Simulation summary

Within r2SCAN, a free-standing 0.42 nm diameter [111] nanowire of nickel monoaluminide (NiAl) (Pm3̄m) (6 atoms/cell, cell formula Al₃Ni₃) is found to have an average change in bond distances from the unrelaxed bulk cut to the optimized geometry of -3.6 % and a maximum internuclear distance across the wire of 2.4 Å.
The reaction O-H* + MoCp2H2 → O-MoH(C5H5)2* + H2 (MoCp2H2 = bis(cyclopentadienyl)dihydridomolybdenum) on amorphous Al₂O₃ with 7.2 OH/nm² (1.11 nm² supercell, gas pressure 10 Pa) was studied in transition-state theory on ωB97M-V//r²SCAN+rVV10 (remark: r2SCAN+rVV10 missed its lab check on sticking probabilities; one patch of a glass that a learned potential made; the slab has a lower form; with estimated vibrations), where its log10 of the net rate per site in s⁻¹ at 150 °C, for this reaction in the absence of competing ones equals -22.2, its log10 of the net rate per site in s⁻¹ at 250 °C, for this reaction in the absence of competing ones equals -17.9, its log10 of the net rate per site in s⁻¹ at 350 °C, for this reaction in the absence of competing ones equals -15.1 and its log10 of the net rate per site in s⁻¹ at 450 °C, for this reaction in the absence of competing ones equals -13.1.
Within RPBE//rev-vdW-DF2, the reaction Al(CH3CH(CH2)CH3)2(Me-amd)* → Al(CH3CH(CH2)CH3)2* + Me-amd* on Al-terminated θ-CuAl2(001) (Me-amd: N,N'-dimethylacetamidinate) (remark: this method puts whole depositions too far uphill) is found to have a reaction energy for separately adsorbed reactants and products of -0.42 eV.
Within r²SCAN+rVV10 on rescaled rev-vdW-DF2 geometries, an interstitial C atom beneath the NbSi₂(101̄2) surface with Si termination (1.0 C nm⁻², minimum-energy subsurface site no deeper than 2.15 Å) (remark: the same calculation in rev-vdW-DF2 missed its lab check on pure metals; a host atom moved far off its site) is found to have an energy change on absorbing C from CH₄(g) and releasing 2 H₂(g) (negative if energetically favourable) of 2.57 eV and an energy with respect to surface-adsorbed C of 0.60 eV.